Simulation summary

Task: estimate the result of a mean-field microkinetic model on optB88-vdW//rev-vdW-DF2 (worse than guessing on published processes) for thermal ALD of Ru on Ru(10-11) using Ru(acac)3 and NH<sub>3</sub> (doses: 10 Pa for 2 s then 100 Pa for 10 s, with 5 s purges, acac: acetylacetonate) (remark: this model missed its lab check; the precursor already loosens a ligand as it lands; the model has no sink for the precursor's carbon, so any that stays limits growth; self-limited growth).
Answer: net Ru GPC at 400 °C 1.2 atoms/nm²